Calculated properties

- tetragonal Ta3NbMo2 (space group I4/mmm, #139), I4/mmm order with 67% unlike pairs: optB88-vdW density of states within about 0.4 eV of the Fermi level 1.006 states/eV per atom
- tetragonal KNaLiNiO2 (space group I-4m2, #119): HSE06 largest spin moment on one atom 0.795 μB